DFT-PBEsol gives the (001) surface plane of potassium tetrachloroferrate(III) (KFeCl4) (P2_1/c, #14) (14.6-Å-thick slab) a valence band maximum below the vacuum level of 6.98 eV.